First-principles data

With RPBE, we obtain for fluorite-type SiO2 (space group Fm-3m) (remark: doubtful: it includes the strain energy of another functional's geometry) an energy relative to the P3121 structure of 1371 meV/atom.